Simulation summary

Crystal & Space group & Functional & 11 component of the elastic stiffness tensor in Voigt notation [GPa] & 12 component of the elastic stiffness tensor in Voigt notation [GPa] & 13 component of the elastic stiffness tensor in Voigt notation [GPa] & 33 component of the elastic stiffness tensor in Voigt notation [GPa] & 44 component of the elastic stiffness tensor in Voigt notation [GPa] & 14 component of the elastic stiffness tensor in Voigt notation [GPa] \\
\hline
SnGe3Te4 & R3m & r2SCAN+rVV10 & 87.1 & 18.5 & 21.9 & 36.0 & 31.6 & 19.5 \\